Computed values

Compound, System, Functional, Remark, Internuclear distance of the hafnium-oxygen bond [Å], Shortest Hf–C bond [Å], d_max(Hf–C) [Å], Hf–O bond length to the surface [Å], Vertical distance above the highest heavy atom of the adsorbate-free surface [Å]
"SiO2(101) (α-cristobalite, single SiOH: 4.9 nm⁻²)", "Hf atom (in C12H15HfO; bonded to O and 10 C, and to O of the surface) of the adsorbed product of the step O-Hf(MeCp)2(OMe)* + H2O → O-Hf(MeCp)2(OH)* + MeOH (earlier: Hf(MeCp)2Me(OMe) binds at O-H and loses Me as CH4), coverage 0.61 × 10¹⁴ cm⁻²", r²SCAN+rVV10, the product may have lower forms, 2.04, 2.48, 2.57, 1.98, 2.0